With r2SCAN, we obtain for ScCrWO6 [P42nm] a density of 6.31 g/cm³ and a cohesive energy of 6.40 eV/atom.
Calculations on H3B7O9 [R3, rhombohedral] with PBE yield a density of 0.74 g/cm³, an energy above competing phases of 26 meV/atom and a cohesive energy of 5.99 eV/atom.
With r2SCAN, we obtain for Hf2Ni21Be6 [Fm-3m, cubic] a density of 9.00 g/cm³, an energy above competing phases of 109 meV/atom, a cohesive energy of 4.81 eV/atom and a states at Fermi level of 0.73 per eV per atom.
With r2SCAN, we obtain for Ca2MnOsO6 [P21/c, monoclinic] a density of 6.26 g/cm³, an energy above competing phases of 4 meV/atom, a cohesive energy of 5.59 eV/atom and a states at Fermi level of 0.13 per eV per atom.
Calculations on KBiF6 [Fm-3m] with PBE yield a density of 2.87 g/cm³, an energy above competing phases of -192 meV/atom and a cohesive energy of 3.51 eV/atom.
With r2SCAN, we obtain for LaIrTe [F-43m, cubic] a density of 9.84 g/cm³, an energy above competing phases of 343 meV/atom and a cohesive energy of 5.40 eV/atom.
Calculations on FeRh2BO6 [Pnma, orthorhombic] with r²SCAN+U yield a density of 6.26 g/cm³ and an energy above competing phases of 37 meV/atom.
With r²SCAN+U, we obtain for chromic oxide (Cr2O3) [Pccn, orthorhombic] a density of 5.22 g/cm³ and an energy above competing phases of 161 meV/atom. In experiments on Cr2O3 (eskolaite, R-3c), the density is 5.21 g/cm³ (298 K).
Calculations on barium diuranate (BaU2O7) [I41/amd, tetragonal] with r2SCAN yield a density of 7.84 g/cm³, an energy above competing phases of -15 meV/atom and a cohesive energy of 6.66 eV/atom.
With r²SCAN+rVV10, we obtain for YBi2O4Cl [P4/mmm] a density of 7.66 g/cm³, an energy above competing phases of -85 meV/atom and a cohesive energy of 5.07 eV/atom.
With PBE, we obtain for titanium monoarsenide (TiAs) [Fm-3m, cubic] a density of 5.84 g/cm³, a cohesive energy of 4.95 eV/atom and a states at Fermi level of 0.81 per eV per atom.
Calculations on MnPdTe2 [P-3m1, trigonal] with r2SCAN yield a density of 7.65 g/cm³, a cohesive energy of 3.35 eV/atom and a states at Fermi level of 0.52 per eV per atom.
Calculations on potassium dititanate (K2Ti2O5) [C2/m, monoclinic] with r2SCAN yield a density of 3.01 g/cm³, an energy above competing phases of 0 meV/atom and a cohesive energy of 5.72 eV/atom.
With r2SCAN, we obtain for LiCuPt6O8 [Pmm2] (no spin) a density of 12.38 g/cm³, a cohesive energy of 4.56 eV/atom and a states at Fermi level of 0.232 per eV per atom.
With r2SCAN, we obtain for ordered Ga0.8Al0.2As [I-4, tetragonal] a density of 4.96 g/cm³, an energy above competing phases of 2 meV/atom and a cohesive energy of 3.42 eV/atom.
Calculations on D03 PrMg3 with r2SCAN yield a density of 3.47 g/cm³, an energy above competing phases of -34 meV/atom and a states at Fermi level of 0.48 per eV per atom. When it is measured, the density is 3.485 g/cm³ (Fe3Al type, single crystal).
Calculations on VPtB [Cmcm] with r2SCAN yield a density of 12.70 g/cm³, a cohesive energy of 6.18 eV/atom and a states at Fermi level of 0.578 per eV per atom.
With PBE, we obtain for Li5Y2Al3Si4 [Immm] a density of 2.70 g/cm³, a cohesive energy of 3.52 eV/atom and a states at Fermi level of 0.22 per eV per atom.
Calculations on LiInMo3O8 [P3m1, trigonal] with r²SCAN+U yield a density of 6.23 g/cm³ and an energy above competing phases of 72 meV/atom.
With r²SCAN+rVV10, we obtain for Tl2AgCuTe2 [Pmn21, orthorhombic] a density of 8.77 g/cm³, an energy above competing phases of 33 meV/atom and a cohesive energy of 3.03 eV/atom.
With r2SCAN, we obtain for NaCl-type barium monotelluride a density of 4.99 g/cm³, an energy above competing phases of -312 meV/atom and a cohesive energy of 4.27 eV/atom. When it is measured, the density is 5.13 g/cm³ (298 K) and the cohesive energy is 707 kJ/mol (heats of formation).
Calculations on RbLiSb2O6 [R-3, rhombohedral] with r²SCAN+rVV10 yield a density of 5.22 g/cm³, an energy above competing phases of 29 meV/atom and a cohesive energy of 4.34 eV/atom.
With r²SCAN+U, we obtain for Rb3Ni3PtO8 [R-3c, rhombohedral] a density of 6.18 g/cm³.
With r²SCAN+D4, we obtain for (POCl3)(P4O9) [Cm, monoclinic] a density of 2.20 g/cm³ and an energy above competing phases of 64 meV/atom.
With r2SCAN, we obtain for Mo6Ir [R-3, rhombohedral] a density of 11.81 g/cm³, an energy above competing phases of 111 meV/atom, a cohesive energy of 5.83 eV/atom and a states at Fermi level of 0.74 per eV per atom.
Calculations on NaMnAsPO7 [P1, triclinic] with r²SCAN+U yield a density of 3.85 g/cm³ and an energy above competing phases of 11 meV/atom.
Calculations on caesium lead iodide (CsPbI3) [P63/mmc, hexagonal] with r²SCAN+rVV10 yield a density of 5.10 g/cm³, an energy above competing phases of 39 meV/atom and a cohesive energy of 2.80 eV/atom.
Calculations on Be2CrO4H [P-3m1, trigonal] with r²SCAN+rVV10 yield a density of 3.73 g/cm³, an energy above competing phases of 42 meV/atom and a cohesive energy of 5.62 eV/atom.
With r²SCAN+rVV10, we obtain for Cs4ZnSbCl3 [P4/nmm, tetragonal] a density of 3.92 g/cm³, an energy above competing phases of 51 meV/atom, a cohesive energy of 2.96 eV/atom and a states at Fermi level of 0.05 per eV per atom.
Calculations on ScNiAs [F-43m, cubic] with PBE yield a density of 5.97 g/cm³ and a cohesive energy of 4.93 eV/atom.
With r2SCAN, we obtain for trisodium orthovanadate (Na3VO4) [Pmn21, orthorhombic] a density of 2.60 g/cm³ and a cohesive energy of 4.75 eV/atom. Experimentally, Na3VO4 (cubic) has a density of 2.722 g/cm³.
With r²SCAN+rVV10, we obtain for perovskite calcium zirconium sulfide a density of 3.44 g/cm³, an energy above competing phases of 18 meV/atom and a cohesive energy of 5.54 eV/atom.